{"compound": "Ag2 Bi1 F8 Sr1 (-122) surface", "space_group": "#2", "system": "Ag2 Bi1 F8 Sr1-terminated, with Ag2 Bi1 F8 Sr1 beneath", "method": "DFT-r2SCAN", "WF [eV]": 5.96}
{"compound": "Au1 Ca1 La1 Pd1 (100) surface", "space_group": "#38", "system": "CaPd-terminated, with LaAu beneath", "method": "DFT-r2SCAN", "WF [eV]": 2.97}
{"compound": "O4 V1 W1 (010) surface", "space_group": "#65", "system": "O-terminated, with VWO2 beneath", "method": "DFT-r2SCAN", "WF [eV]": 4.90}
{"compound": "Er1 Ga1 Ni1 (101) surface", "space_group": "#62", "system": "Er-terminated, with ErNi beneath", "method": "DFT-r2SCAN", "WF [eV]": 3.15}